Q: What does r2SCAN+rVV10 give for acetic acid adsorbed on bare monoclinic ZrO2(-111) (coverage 0.75 per nm², intact) (remark: at best metastable, as a reacted form is lower in r2SCAN+rVV10)?
A: The shortest bond from adsorbate O to surface Zr is 2.09 Å, the shortest bond from adsorbate C to surface O is 1.43 Å, the largest change in C-O bond length on adsorption is 0.139 Å, the largest change in carbon-carbon bond length on adsorption is 0.010 Å and the largest change in C-H bond length on adsorption is 0.009 Å.